Calculated properties

When the reaction Hf(CH3)(NH2)Cp2* → Hf(CH3)Cp2* + NH2* on Hf/N-terminated HfN(100) is calculated with rev-vdW-DF2, the Hf-N bond length in the transition state (breaking bond) is 3.13 Å, the imaginary frequency of the transition state (magnitude, rigid slab) is 199 1/cm, the Q_ads^TS (Bader, net) is -0.98 e and the zero-point vibrational energy correction to the forward reaction barrier is -0.06 eV.